| Compound | Symmetry | System | expt. | Theory | Remark | Result |
|---|---|---|---|---|---|---|
| Zr3GaO | Cmcm | F_i center | - | r2SCAN meta-GGA | - | binding energy of one added F atom 3.51 eV; volume that one added F atom takes up 7.8 Å³; change of the cell's net moment with one F atom added 0.00 μB |
| GdCuO2 | R-3m | - | - | r²SCAN+U | - | net moment 0.0 μB per atom |
| LaAu4Ge2 | Cmmm | - | - | r2SCAN meta-GGA | - | density 12.67 g/cm³; energy above competing phases 13 meV/atom; cohesive energy 4.09 eV/atom; states at Fermi level 0.29 per eV per atom |
| Mg16Sn7Ge8SiP32 | I-4 | - | - | r²SCANh | - | net moment 0.0 μB per atom |
| Ca8La(110) | I4/mmm | - | - | r2SCAN meta-GGA | - | work function 2.8 eV |
| BaNiAl4 | Pmma | - | - | r2SCAN meta-GGA | - | mean energy of a set of vacancies 1.22 eV |
| Ba5O4 | I4/m | - | - | r²SCAN+rVV10 | - | net moment 0.0 μB per atom |
| Zr5Ge4 | P41212 | (110) surface | - | r2SCAN meta-GGA | - | work function 4.2 eV |
| Y4TlS2(023) | Cmcm | - | - | r²SCAN+rVV10 | - | surface energy 1.1 J/m² |
| L12 ScPd3 | Pm-3m | - | - | r2SCAN meta-GGA | - | energy of formation -0.9 eV per atom |
| Hf20Zr4C16Br | P1 | spin polarisation off | - | r2SCAN meta-GGA | - | density 11.28 g/cm³; cohesive energy 7.49 eV/atom; states at Fermi level 0.44 per eV per atom |
| Na2GeTeO6 | P-31c | - | - | r2SCAN meta-GGA | - | density 4.75 g/cm³; energy above competing phases -47 meV/atom; cohesive energy 4.22 eV/atom |
| MgS(110) | F-43m | atoms: as cut, against: water | - | HSE06, as a correction to r²SCAN+rVV10 | - | ionisation energy by HSE06 6.09 eV; electron affinity by HSE06 1.37 eV |
| Gd2BeSi3 | Fmmm | - | - | r2SCAN meta-GGA | - | largest atomic moment 7.10 μB; magnetisation 0.00 T; size of the spin polarisation at Fermi level 0.00 %; lead of parallel spins over the best other order -24 meV per magnetic atom |
| Gd10S19 | P4_2/n | - | - | r2SCAN meta-GGA | the magnetic order is undecided | largest atomic moment 6.99 μB; magnetisation 0.00 T; lead of parallel spins over the best other order -2 meV per magnetic atom |
| Zn3BeSe4 | P-43m | - | - | r2SCAN meta-GGA | - | density 5.09 g/cm³; energy above competing phases 17 meV/atom; cohesive energy 3.15 eV/atom |
| Ca3GaAs3 | Pnma | - | - | HSE06 hybrid DFT | - | calculated band gap 1.0 eV |
| InZr4N3 | P6_3/mmc | - | - | r2SCAN meta-GGA | - | volume 15 Å³ per atom |
| Ca2Mg12Pt7 | P-6 | V_Mg× center, Mg-rich | - | r2SCAN meta-GGA | - | defect formation energy 1.8 eV |
| ErIrIn | P-62m | - | - | r2SCAN meta-GGA | - | volume 21 Å³ per atom |
| ZnInAsTe | R3m | - | - | an optimally tuned hybrid (PBE-based) | - | tuned share of exact exchange at short range 30.8 %; spread of the Wannier function that it's tuned on 3.49 Å² |
| Ni2Si | Pnma | no spin | Ni2Si (orthorhombic, Pnma): density 7.23 g/cm³ | r2SCAN meta-GGA | - | density 7.56 g/cm³; cohesive energy 5.19 eV/atom; states at Fermi level 0.471 per eV per atom |
| Fe2Si | P-3m1 | - | - | r2SCAN meta-GGA | - | net moment 0.0 μB per atom |
| VHSe2 | R3m | - | - | r²SCAN+rVV10 | - | energy of formation -0.6 eV per atom |